DFT results

## AgSbP<sub>14</sub> in Pnma, No. 62
r²SCAN results
formation enthalpy: -0.04 eV per atom